DFT results

HSE06 predicts that wurtzite GaP (P63mc) (remark: doubtful: it includes the strain energy of another functional's geometry) has an E − EZB of 8.82 meV/atom.

PET-OMat-S (machine-learned potential) predicts that HfV3Ga2C2 (P3m1) has a volume per atom of 13.1 A^3/atom.